Calculated properties

LiAl7Si2N10 in P2_1 / DD-r²SCANH / computed band gap 6.42 eV